| Compound | Space group | Case | Functional | Result |
|---|---|---|---|---|
| Ca3Fe2O5F2 | #139 | - | MACE-MPA-0 (machine-learned potential) | bulk modulus B 118 GPa |
| Al3B2P5 | #119 | on the lattice of Al3B2As5 | DFT-LDA | computed lowest direct band-gap energy E_dir 0.766 eV |